{"formula": "Al₃InP₃Sb", "sg": "Cm", "xc": "r2SCAN", "volume per atom [Å³ per atom]": 23.8}
{"formula": "Ni₃Ti", "sg": "P6₃/mmc", "xc": "MEAM (force field)", "volume per atom [Å³ per atom]": 12.1}
{"formula": "Pt₅Rh₂", "sg": "C2/m", "xc": "PBEsol", "volume per atom [Å³ per atom]": 14.6}
{"formula": "In₄AgMg₅", "sg": "P4/mmm", "xc": "PET-OMat-S (machine-learned potential)", "volume per atom [Å³ per atom]": 22.5}